SevenNet-0 (machine-learned potential) predicts that layered LiNiO2 (R-3m) has a volume of 8.7 Å³/atom.
DFT-PBE predicts that tetragonal SnRu2Sr3O9 (P4/mmm, No. 123) ((110) in-plane biaxial strain of +2%) has a volume of 13.3 Å³/atom.
DFT (r2SCAN) gives orthorhombic VNb2Si6 (C222, No. 21) a volume of 13.9 Å³/atom.
DFT (LDA) gives Zn2SnSiO6 (R3) (+1% biaxial strain in the (11-20) plane) a volume of 9.8 Å³/atom.
DFT-PBEsol gives monoclinic AgSc2KO4 (C2/m, No. 12) ([100] axis strained uniaxially by -3%) a volume of 12.9 Å³/atom.
DFT-PBE gives MgZnSe2 (R-3m) (at 1 GPa) a volume of 19.9 Å³/atom.
DFT-PBEsol gives trigonal Pb6S5Te (P3m1, No. 156) a volume of 33.2 Å³/atom.
DFT-PBEsol gives monoclinic AuCsBr2Cl (Cm, No. 8) ((100) in-plane biaxial strain of -2%) a volume of 31.2 Å³/atom.
PBE+D3(BJ) predicts that trigonal VInSe4 (P3m1, No. 156) (spin-polarized, FM) has a volume of 21.5 Å³/atom.
DFT (LDA) gives Zr9Nb (P-6m2) (at 10 GPa) a volume of 19.6 Å³/atom.
MACE-MPA-0 (machine-learned potential) gives tetragonal Sr6CN2Te (P4/mmm, No. 123) (at 6 gigapascals) a volume of 23.5 Å³/atom.
DFT-PBEsol gives hexagonal Al3Y2Cd3 (P-6m2, No. 187) a volume of 23.5 Å³/atom.
MACE-MPA-0 (machine-learned potential) gives GdNbO4 (Cmmm) a volume of 14.1 Å³/atom.
r²SCAN+D3(BJ) predicts that 2H-SnS2 (P-3m1) has a volume of 23.0 Å³/atom.
GFN1-xTB (tight binding) predicts that rhombohedral VNbTi2N4 (R3m, No. 160) has a volume of 8.3 Å³/atom.
DFT-PBE predicts that tetragonal Ni5PtFe2Mn2 (P4mm, No. 99) ([001] axis strained uniaxially by +0.5%) has a volume of 12.2 Å³/atom.